DFT results

According to HSE06 + spin-orbit coupling, electrons in NiSnTh (space group F4̄3m) has a peak relaxation-time-normalized power factor at room temperature of 22 ×10¹⁰ W/(m K² s), a peak relaxation-time-normalized power factor at 600 K of 50 ×10¹⁰ W/(m K² s) and a peak relaxation-time-normalized power factor at 900 K of 79 ×10¹⁰ W/(m K² s).
According to r²SCAN + spin-orbit coupling, electrons in Sr5As2P6 (space group C2/m) has a peak relaxation-time-normalized power factor at room temperature of 17 ×10¹⁰ W/(m K² s), a peak relaxation-time-normalized power factor at 600 K of 34 ×10¹⁰ W/(m K² s) and a peak relaxation-time-normalized power factor at 900 K of 43 ×10¹⁰ W/(m K² s).
According to HSE06 + spin-orbit coupling, holes in Al2Ge2O7 (space group P21/c) has a peak relaxation-time-normalized power factor at room temperature of 31 ×10¹⁰ W/(m K² s), a peak relaxation-time-normalized power factor at 600 K of 44 ×10¹⁰ W/(m K² s) and a peak relaxation-time-normalized power factor at 900 K of 47 ×10¹⁰ W/(m K² s).
At the r²SCAN + spin-orbit coupling level, holes in LaPdSb (space group P6₃/mmc) (remark: The undoped crystal's own electrons and holes change the coefficient by 10 μV/K or more up to 10²⁰ per cm³ at 300 K, up to 10²⁰ at 600 K and up to 10²⁰ at 900 K, and the second set's often at heavier doping and lower temperature too. Those values, of which some even have their sign reversed, hang on the overlap, and on giving electrons and holes the same relaxation time. HSE06 gives these bands no gap) shows a peak relaxation-time-normalized power factor at room temperature of 1.9 ×10¹⁰ W/(m K² s), a peak relaxation-time-normalized power factor at 600 K of 5.9 ×10¹⁰ W/(m K² s) and a peak relaxation-time-normalized power factor at 900 K of 9.9 ×10¹⁰ W/(m K² s).
According to HSE06 + spin-orbit coupling, electrons in B₂BaO₅Zn (space group C2) has a peak relaxation-time-normalized power factor at room temperature of 3.0 ×10¹⁰ W/(m K² s), a peak relaxation-time-normalized power factor at 600 K of 8.3 ×10¹⁰ W/(m K² s) and a peak relaxation-time-normalized power factor at 900 K of 15 ×10¹⁰ W/(m K² s).
At the HSE06 + spin-orbit coupling level, holes in H₈Mg₂Na₂Ru (space group Pbam) shows a peak relaxation-time-normalized power factor at room temperature of 7.0 ×10¹⁰ W/(m K² s), a peak relaxation-time-normalized power factor at 600 K of 9.0 ×10¹⁰ W/(m K² s) and a peak relaxation-time-normalized power factor at 900 K of 9.1 ×10¹⁰ W/(m K² s).
At the r²SCAN + spin-orbit coupling level, holes in La2SiO4Se (space group Pbcm) shows a peak relaxation-time-normalized power factor at room temperature of 21 ×10¹⁰ W/(m K² s), a peak relaxation-time-normalized power factor at 600 K of 36 ×10¹⁰ W/(m K² s) and a peak relaxation-time-normalized power factor at 900 K of 45 ×10¹⁰ W/(m K² s).
At the r²SCAN + spin-orbit coupling level, electrons in AsInOSr (space group P6₃mc) shows a peak thermoelectric power factor per relaxation time at 600 K for a thermopower magnitude of 100 μV/K or more of 4.7 ×10¹⁰ W/(m K² s) and a peak thermoelectric power factor per relaxation time at 900 K for a thermopower magnitude of 100 μV/K or more of 10 ×10¹⁰ W/(m K² s).
At the r²SCAN + spin-orbit coupling level, electrons in Sr4As2O (space group I4/mmm) shows a peak relaxation-time-normalized power factor at room temperature of 2.7 ×10¹⁰ W/(m K² s), a peak relaxation-time-normalized power factor at 600 K of 7.2 ×10¹⁰ W/(m K² s) and a peak relaxation-time-normalized power factor at 900 K of 13 ×10¹⁰ W/(m K² s).
According to HSE06 + spin-orbit coupling, electrons in silver orthoarsenate (Ag₃AsO₄) (space group R3c) has a peak relaxation-time-normalized power factor at room temperature of 2.5 ×10¹⁰ W/(m K² s), a peak relaxation-time-normalized power factor at 600 K of 7.0 ×10¹⁰ W/(m K² s) and a peak relaxation-time-normalized power factor at 900 K of 13 ×10¹⁰ W/(m K² s).
According to r²SCAN + spin-orbit coupling, electrons in barium pentatitanate (BaTi₅O₁₁) (space group P2₁/c) has a peak relaxation-time-normalized power factor at room temperature of 5.4 ×10¹⁰ W/(m K² s), a peak relaxation-time-normalized power factor at 600 K of 7.7 ×10¹⁰ W/(m K² s) and a peak relaxation-time-normalized power factor at 900 K of 8.0 ×10¹⁰ W/(m K² s).
According to HSE06 + spin-orbit coupling, holes in Cu2CdSnSe2S2 (space group C2) has a peak thermoelectric power factor per relaxation time at room temperature for a thermopower magnitude of 100 μV/K or more of 12 ×10¹⁰ W/(m K² s).